DFT results

We ran GGA-PBEsol on substitutional Co on the Al site at the Σ5(310)[001] symmetric tilt grain boundary of CsCl-type NiAl (solute coverage 1.29 atoms/nm²) (remark: not checked against measurements) and found that its segregation energy at the most favorable site relative to the corresponding bulk NiAl site, negative if segregating is -0.42 eV.